Calculated properties

Ru(EtCp)2 adsorbed on fluorinated rutile TiO2(110), with 5.2 terminal F and 5.2 bridging F per nm², intact molecule, surface coverage 0.87 nm^-2 by HSE06-D3//r2SCAN+rVV10 (remark: not checked against measurements; the program warned about an electronic state; the gap nearly closes, so it's sensitive to the cell and method; depends on the slab's thickness; the surface is metastable, as it has a lower form) => adsorption energy, negative when adsorption is favourable -1.17 eV
monoclinic ZrO2 (space group P21/c), Ag on Zr's site, charge +1 by r2SCAN meta-GGA (remark: such values missed their lab check; metastable, as the same atoms form a lower defect; the ground state's spin is unsure) => oxygen 1s initial-state core-level shift (CLS) in binding energy with respect to the pristine crystal, for the one atom with the lower value among 2 inequivalent types 2.0 Å from the center of the defect 1.35 eV, initial-state chemical shift of the oxygen 1s binding energy, referenced to the perfect lattice, for the atom with the higher value of 2 distinct kinds lying 2.0 Å from the centre of the defect 1.59 eV, initial-state O 1s core-level shift (CLS, binding-energy scale) from the perfect lattice for one atom in the shell 2.1 Å from the defect center, ranked 3rd of the shell's 3 site classes by decreasing value 0.76 eV, oxygen 1s initial-state chemical shift in binding energy, referenced to the perfect lattice, for the atom with the 2nd highest value among 3 distinct kinds lying 2.1 Å from the centre of the defect 0.89 eV, average O 1s BE shift vs. the defect-free crystal in the initial-state approximation (2 atoms 2.1 Å from the defect centre, highest-valued of 3 groups at this distance) 1.08 eV, initial-state O 1s core-level binding energy shift relative to the pristine crystal for an atom 2.8 Å from the defect center -0.41 eV
reaction Mo(PhMe)2* + O* → Mo(PhMe)* + cyclo[C(CH3)(O)CHCHCHCHCH]* on Mo(110) precovered with 9.1 O per nm², slab cell with a surface area of 1.75 nm² by rev-vdW-DF2 (remark: this method missed its lab check on clean surfaces' barriers; includes a transfer of charge that depends on the cell, and is probably overstated; the path may rise further; only an estimate, as no saddle converged) => barrier height from the separately adsorbed reactants 2.35 eV
alpha-Al2O3, pair made of a N dopant on an O site and a missing O atom (N_O–V_O), total magnetic moment 0 μB for q = +3 and 1 μB for q = +2, metastable configuration at q = +2 by r2SCAN meta-GGA (remark: it has rearranged away from the named sites) => generalised configuration coordinate offset ΔQ between the +3 and +2 charge states 6.06 amu^½ Å, largest shift in atomic position between the relaxed +3 and +2 charge states 1.32 Å